Computed values

Calculations on Sb on Ga's site in zinc-blende GaP [F-43m] (in its lowest form at each charge) with HSE06 (remark: it may have changed its form; not checked against measurements) yield a (+1/0) charge transition level above the VBM at -2% biaxial strain in the (001) plane of 1.319 eV and a (+1/0) charge transition level above the VBM at -1% strain under uniaxial stress along [110] of 1.342 eV.